DFT results

Task: estimate the LDA result for a neutral H interstitial in Ti6GaSn2 [P31m] (27-atom cell).
Answer: density of states within about 0.4 eV of the Fermi level 0.898 states/eV per atom

Task: estimate the r2SCAN result for a S-on-Se substitution (site 2 of 2) in Y6Ge2SbSe3 [#2] (1 in 12).
Answer: density of states within about 0.4 eV of the Fermi level 0.211 states/eV per atom

Q: What does r2SCAN+rVV10 give for a neutral Cl vacancy in CsCdTlCl6 [P312] (27-atom cell)?
A: The net spin moment of the cell is 1 μB and the largest spin moment on one atom is 0.278 μB.

Task: estimate the PBEsol result for Sc2Te3 [C2/m].
Answer: elastic Debye temperature 235.9 K

Q: What does HSE06 give for LaAuZn2Ge [#107]?
A: The density of states within about 0.4 eV of the Fermi level is 0.316 states/eV per atom.

Task: estimate the rVV10 result for MgV2Cl6 [#12] (remark: not the ground state).
Answer: bulk modulus 28 GPa

Q: What does r2SCAN give for a Ga-on-Al substitution in Sc3Pt2Al [#12] (1 in 6)?
A: The lattice constant a is 15.17 Å, the lattice constant b is 3.570 Å, the lattice constant c is 4.367 Å, the mean distance from the doped site to its 12 nearest neighbours is 2.965 Å and the change in volume per atom is -0.196 %.

Task: estimate the vdW-DF-cx result for the (10-11) surface of La2Y3 [R-3m] (9.3 Å film).
Answer: density of states within about 0.2 eV of the Fermi level 1.912 states/eV per atom